compound & space group & functional & absorption of a small sphere in water (400 to 700 nm) [μm²/μm³] & absorption of a small sphere in water (700 to 1350 nm) [μm²/μm³] \\
\hline
Ca-Pd-Bi compound Ca$_{3}$Pd$_{6}$Bi$_{5}$ & Immm, no. 71 & r2SCAN meta-GGA & 20 & 6.0 \\